| formula | space group | case | theory | density of states within about 0.4 eV of the Fermi energy [states/eV per atom] |
|---|---|---|---|---|
| orthorhombic IrMo3Ta4 | Pmmm | neutral Ta-site vacancy (next to 8 Mo), 32-atom host supercell | PBEsol | 0.669 |